Calculated properties

When HfCl$_{4}$ on AlN(0001), top Al atoms three-quarters OH-terminated and one-quarter H$_{2}$O-terminated (coverage 1.00 × 10¹⁴ cm⁻², molecular state) is calculated with HSE06-D3//r²SCAN+rVV10 (remark: not checked against measurements; the slab has an unscreened polarization field; the surface is metastable, as it has a lower form; at best metastable, as a reacted form is lower in r2SCAN+rVV10; a bond of the surface opens), the energy of adsorption, negative when adsorption is favorable is -2.40 eV.
We ran rev-vdW-DF2 on CH3F adsorbed on bare NiAl(110) (coverage 1.08 per nm², intact) (remark: the same calculation in r2SCAN+rVV10 missed its lab check) and found that its energy of adsorption, negative when adsorption is favorable is -0.25 eV.
We ran RPBE-D3//r²SCAN+rVV10 on adsorbed SiH$_{3}$(NiPr$_{2}$) on an isolated S-deficient MoS$_{2}$ monolayer, one out of every 16 upper-face S atoms being absent (coverage 0.72 × 10¹⁴ cm⁻², molecular state) (remark: not checked against measurements) and found that its energy of adsorption, negative when adsorption is favorable is -0.60 eV.
When atomic Cl adsorbed on Si-terminated NiSi2(111) precovered with 3.3 (EtCp) per nm² (1.54 nm² cell) is calculated with optB88-vdW//rev-vdW-DF2 (remark: the same calculation in rev-vdW-DF2 missed its lab check on clean surfaces; the layer rearranges into a lower form than its reference; the search may have missed a lower arrangement of the layer), the E$_{ad}$ (negative = bound) is -3.23 eV.